Simulation summary

| formula | system | method | remark | core-level F 1s binding energy (from the vacuum level of the adsorbate-free surface, calibrated to one measured line) [eV] |
|---|---|---|---|---|
| fluorinated (-111) surface of monoclinic HfO2 with 18.3 F atoms per nm² | F atom (bonded to W, and to Hf of the surface) of intact adsorbed WF6, areal coverage of 0.76 per square nanometer | HSE06 ΔSCF on r2SCAN+rVV10 geometries | its lab check passed, but had no case like this; the surface is metastable, as it has a lower form; a bond of the surface opens | 693.48 |
| AlN(0001), with three F for every four top Al atoms | surface F atom (bonded to Al; 0.1 Å below the adsorbate-free surface's top heavy atom; one of 2 alike) beside intact adsorbed HF, coverage 1.00 per nm² | PBEsol ΔSCF on r2SCAN+rVV10 geometries | its lab check passed, but had no case like this; the slab has an unscreened polarization field; partly dissociated, with a bond stretched by over 18%; the slab's own field lowers the top's lines by roughly 0.55 eV against the substrate's; a bond of the surface opens | 690.56 |